amorphous GeSe2, one HCl molecule by r2SCAN on r2SCAN+rVV10 geometries (remark: not checked against measurements; a learned potential made the glass; in some cells counted from a lower form of the glass) => solution energy at the most stable site (relative to the free gas, negative if bound, median of 5 cells) -0.21 eV